First-principles data

MgCdO2 in P-4m2
functional: DFT-PBEsol
alloy formation enthalpy from the F-43m parent compounds CdO and MgO: -1.128 meV atom⁻¹

ordered Mg0.25Cd0.75O in P-43m
functional: SevenNet-l3i5+D3(BJ) (machine-learned potential)
alloy formation enthalpy from the F-43m parent compounds CdO and MgO: 6.867 meV atom⁻¹